{"formula": "orthorhombic NiMn", "sg": "Amm2, #38", "case": "uniaxially strained by +3% along [010]", "xc": "optB88-vdW", "net magnetic moment [μB per atom]": 0.00}